Computed values

| compound | space group | case | method | calculated band gap [eV] |
|---|---|---|---|---|
| Nb5Cr4Al(101) slab | P4/mmm, tetragonal | d_slab = 12.2 Å | HSE06 | 0.00 |
| SnGe2C3Si2 | P1, triclinic | - | r2SCANh | 0.67 |